Calculated properties

At the LDA (VWN) level, KTmS₂ (R3̄m) shows a magnetic moment per atom of 0.49 μB/atom.